Sc4Ru3Pd in Cmmm
functional: LDA
density of states within about 0.4 eV of the Fermi level: 0.622 states/eV per atom